[r2SCAN+rVV10] sodium bismuth titanate (R-3, #148): bulk modulus = 62 GPa